Calculated properties

At the transition-state theory on r²SCAN+rVV10 level, MoCl5 adsorbed on a full inhibitor layer of methanesulfonic acid (bound by MeSO3H + NH2* → CH3SO3* + NH3; 3.4 per nm²) on amorphous Si3N4, surface groups: 4.3 NH2/nm² + 4.3 NH/nm² (1.16 nm² supercell, gas pressure 10 Pa) (remark: not checked against measurements; one patch of a glass that a learned potential made; the slab has a lower form; with estimated vibrations) shows a base-10 logarithm of the equilibrium fractional coverage of the intact adsorbate at 400 °C, without reactions of -9.2.

According to PBEsol, N on O's site in rutile GeO2 (P42/mnm) (charge -1) has a minimum principal value of the onsite force-constant tensor Φ_ii of the nitrogen atom of 5.6 eV/Å², a middle eigenvalue of the on-site force-constant matrix of N of 30.5 eV/Å² and an on-site force constant of N along the stiffest direction of 43.5 eV/Å².

At the unimolecular rate theory on PBE0-D3(BJ) level, gaseous Hf(CH3O)(MeCp)2(CH3) (10 Pa in 100 Pa of N2) (remark: the same calculation in ωB97M-V missed its lab check on main-group rates) shows a log10 of the summed rate of all one-step unimolecular decomposition pathways in s⁻¹ at 100 °C of -9.0, a log10 of the summed rate of all one-step unimolecular decomposition pathways in s⁻¹ at 200 °C of -4.5, a log10 of the summed rate of all one-step unimolecular decomposition pathways in s⁻¹ at 300 °C of -1.6, a log10 of the summed rate of all one-step unimolecular decomposition pathways in s⁻¹ at 400 °C of 0.5 and a temperature giving a total first-order rate constant of 0.01 s⁻¹ for one-step unimolecular decomposition of 285 °C.

According to harmonic transition-state theory on RPBE//rev-vdW-DF2, (CH3)3CN(ads) → CH3C(CH2)(CH3)N(ads) + H(ads) on the Mo(111) surface has a log10 of the forward rate constant in s⁻¹ at 200 °C of 5.5, a log10 of the forward rate constant in s⁻¹ at 300 °C of 6.7, a log10 of the forward rate constant in s⁻¹ at 400 °C of 7.6 and a base-10 logarithm of the per-site reverse rate constant in s⁻¹ at 300 °C and unit coverages of 5.4.

According to LAK ΔSCF on r²SCAN geometries, a Zn atom (neighbours O at 1.97, 2.02 and 2.07 Å; H at 1.66 Å; nearest metal Zn at 2.60 Å; 1.66 Å from the defect) at interstitial H (charge -1; as H on metal; nearest metals Zn at 1.7 Å, Zn at 1.7 Å, Zn at 2.9 Å, In at 2.9 Å and Zn at 3.1 Å) in amorphous In-Zn oxide (In:Zn = 1:3) (remark: not checked against measurements; a learned potential made the glass; usually not the lowest form at this charge; without the cell's charged background, about 0.2 eV higher per unit of positive charge) has a ΔE_B(Zn 2p) with respect to the pristine-film Zn average of 0.27 eV.

At the r²SCAN+rVV10 level, a free-standing (10-10) film of 4 cation layers cut from hexagonal (P-3m1) La2O3 (indexing cell: 3.9 × 3.9 × 6.1 Å, adsorbates: none) (remark: not checked against measurements; it may have no barrier to the lower form; only metastable) shows a mean cation Bader charge Q_B in cation layer 1 from the higher-vacuum-level side of 2.05 e, a mean cation Bader charge Q_B in cation layer 2 from the higher-vacuum-level side of 2.08 e, a mean cation Bader charge Q_B in cation layer 3 from the higher-vacuum-level side of 2.08 e and a mean cation Bader charge Q_B in cation layer 4 from the higher-vacuum-level side of 2.05 e.

At the PBE0-D3(BJ)/SMD//B3LYP-D4 with 12 explicit outer waters level, the ligand exchange reaction [Ga(H2O)6]³⁺ + C6H5O⁻ → [Ga(C6H5O)(H2O)5]²⁺ + H2O in water (ligand, in any protonation state: phenolate) (remark: the same calculation in ωB97M-V/SMD missed its lab check; the method's mean absolute error on like measurements is 2.2 log units) shows a log10 of the complex formation constant at 25 °C of 5.1.

At the r²SCAN level, an O atom (bonded to 1 In, 1 Ga and 1 Zn; to 2 In and 1 Ga without the defect; 2.46 Å from the defect) at an O vacancy holding one H (charge -1; as H on metal; the missing O was bonded to 2 In, 1 Ga and 1 Zn; nearest metals Ga at 1.8 Å, Zn at 1.9 Å, In at 2.3 Å, In at 3.5 Å and In at 3.6 Å) in amorphous InGaZnO4 generated with a cooling rate of 270 K/ps (remark: such values missed their lab check; a learned potential made the glass; metals trap two of the electrons, and in HSE06 such forms are almost never as stable as charge +1; includes a lasting rearrangement of the glass) shows a C_Q (e²qQ/h) of ¹⁷O of 3.72 MHz and an EFG asymmetry parameter η of 0.43.

At the ωB97M-V/SMD//B3LYP-D4 level, the fourth transition state in the aqueous cleavage of the Si-Ge bond of SiF3-GeH3 (a cluster model of SiGe) by HF2⁻ (3 further explicit waters, etchant at 1 mol/L, associative path; at this point: 2 H transfers) shows a partial charge on the central Si from IAO population analysis of 2.10 e and an IAO-derived partial atomic charge on the Ge being displaced of -0.34 e.

At the PBEsol level, C on N's site in θ-TaN (P-6m2) (remark: not checked against measurements) shows a P_min, lowest principal value of the elastic dipole tensor P_ij (P > 0 for expansion) of 2.0 eV, a middle principal value of the elastic dipole tensor P_ij (positive = expands the crystal) of 3.6 eV and a highest principal component of the elastic dipole tensor, P_max (positive for expansion of the host) of 3.6 eV.

At the PBEsol on r²SCAN+rVV10 geometries level, a freestanding ZrO2 membrane with (101) faces and 8 cation layers, derived from the polar oIII polymorph (Pca2_1) (c is the polar axis, 1 O per 37 Å² exchanged for Cl on each surface (2 Cl per O), faces assigned from the as-cleaved polarization) (remark: not checked against measurements) shows a parent-crystal ΔE vs. bulk monoclinic (P21/c) of 52.3 meV per cation.

According to PBE0-D3(BJ)//ωB97X-D3(BJ), the gas-phase dissociative ionization e⁻ + WF4Cl2 → WF3Cl2⁺ + F + 2 e⁻ (remark: not checked against measurements) has a thermochemical threshold E_th(0 K) of 13.02 eV.

According to r²SCAN, an O atom (bonded to 3 In; 2.99 Å from the defect) at interstitial H (charge -1; as a hydroxyl; nearest metals In at 2.6 Å, In at 2.6 Å, In at 2.8 Å, In at 2.9 Å and In at 3.0 Å) in amorphous oxide with a metal composition of In:Ga:Zn = 10:1:1 (remark: such values missed their lab check; a learned potential made the glass; it may ionize in a larger cell; metals trap two of the electrons, and in HSE06 such forms are almost never as stable as charge +1; includes a lasting rearrangement of the glass) has a C_Q (e²qQ/h) of ¹⁷O of 4.16 MHz and an EFG asymmetry parameter η of 0.82.

At the transition-state theory with Eckart tunneling on ωB97M-V//ωB97X-D3(BJ) level, the oxidative addition Ru(CO)3(g) + N2H4(g) → Ru(NH2)2(CO)3(g) (remark: this method missed its lab check on rates; spin-contaminated; a lower saddle may exist; may be far slower at low pressure) shows a log10 P_rxn (per collision, T = 100 °C, high-pressure limit) of -6.3, a log10 P_rxn (per collision, T = 200 °C, high-pressure limit) of -6.2, a log10 P_rxn (per collision, T = 300 °C, high-pressure limit) of -6.1 and a log10 P_rxn (per collision, T = 400 °C, high-pressure limit) of -6.0.

At the r²SCAN+rVV10 level, the etch step *RuOCl2 + *Cl → RuOCl3(g) (the Ru is an adatom, and takes Cl from the terrace) on Ru(0001) with 1.0 Cl per nm² on its terrace (1.01 nm² cell) (remark: not checked against measurements) shows a ΔE_r to the lowest-energy adsorbed product found of 0.18 eV.

According to r²SCAN+rVV10, a Si atom (in C6H16NSi; bonded to 2 H and N, and to O of the surface) of reacted SiH3(NiPr2) (split into C6H16NSi (on O) and H (on Hf)) on bare monoclinic HfO2(-111) (coverage 0.76 per nm²) (remark: other products may be lower) has a shortest Si–H bond of 1.48 angstrom, a longest Si–H bond length of 1.50 angstrom, a bonded Si–N distance of 1.73 angstrom, a Si–O(surf) bond length of 1.65 angstrom and a perpendicular height above the outermost heavy atom of the adsorbate-free substrate of 1.4 angstrom.